First-principles data

monoclinic HfZrS (space group C2/m) by r2SCAN -> reflectance at 450 nm 46 %, reflectance at 550 nm 49 %, reflectance at 633 nm 48 %, reflectance at 650 nm 48 %
tetragonal YPdPt4Al2 (space group I4/mmm) by r2SCAN -> imaginary dielectric function ε_2 (interband only) at 3 eV 17, imaginary dielectric function ε_2 (interband only) at 5 eV 7.4